When interstitial Si in amorphous Ru₇₀Ta₃₀ (initially placed in the largest voids and relaxed, averaged over sites) is calculated with PBEsol on r²SCAN geometries (remark: not checked against measurements; a learned potential made the glass; other atoms move most in some hops), the E_sol(TS) of the lowest-barrier hop, ref. bulk Si is -0.31 eV.

We ran ωB97M-V//ωB97X-D3(BJ) on the gas-phase dissociation PhCOOH⁻ → C7H5O2 (SMILES [O]C(=O)c1ccccc1) + H⁻ (parent molecule: benzoic acid) (remark: not checked against measurements) and found that its ΔE_diss(0 K) is 4.07 eV.

When the reaction SiICH2CHCH2* → CH2CHCH2* + SiI* on Si-terminated MnP-type RhSi(011) (axes b < a < c) is calculated with r²SCAN+rVV10//rev-vdW-DF2 (remark: not checked against measurements), the ΔE_rxn (species adsorbed separately) is 0.33 eV.

We ran HISS + one-dimensional multiphonon theory with HSE06 coupling on Ge on Zr's site in monoclinic ZrO2 (P21/c) (net spin 0 μB at charge 0 and 1 μB at charge -1) (remark: one charge is never the lowest (negative U); from an extrapolated curve; near or past the s-wave limit, so it only shows fast capture; such values missed their lab check badly, and real capture can be far faster) and found that its σ_n (direct multiphonon, 300 K, q = 0) is 4.4e-15 cm².

When an In atom (neighbours O at 2.03, 2.05, 2.07 and 2.13 Å; nearest metal Zn at 3.11 Å; 2.36 Å from the defect) at an O vacancy (charge +2; the missing O was bonded to 2 In and 1 Ga; nearest metals In at 2.4 Å, In at 2.5 Å, Ga at 2.9 Å, Ga at 3.0 Å and Zn at 3.1 Å) in amorphous InGaZnO4 of low density (5.53 g/cm³) is calculated with r²SCAN ΔSCF (remark: not checked against measurements; a learned potential made the glass; without the cell's charged background, about 0.2 eV higher per unit of positive charge), the In 3d core-level shift (CLS) from the mean In binding energy in the pristine film is 0.71 eV.

When gaseous Sn(OiPr) (name: isopropoxotin) is calculated with ωB97M-V//ωB97X-D3(BJ) (remark: not checked against measurements), the AIE is 6.29 eV.

When the Pb + O dissociation channel of the isolated PbO molecule is calculated with CCSD(T)//ωB97X-D3(BJ) (remark: not checked against measurements; some of this molecule's thresholds have a large triples correction; an atom's spin-orbit lowering may be too small), the bond strength (BDE, 0 K) is 4.20 eV.

We ran DFT (LDA) on wurtzite AlN with Zn on 16.7% of the cation sites and Ge on 16.7% of the cation sites (stress-free, one quasi-random Al32Zn8Ge8N48 cell) (remark: the same calculation in r2SCAN+rVV10 missed its lab check) and found that its high-frequency dielectric constant perpendicular to the c axis is 4.99 and its out-of-plane optical dielectric constant (parallel to c) is 5.21.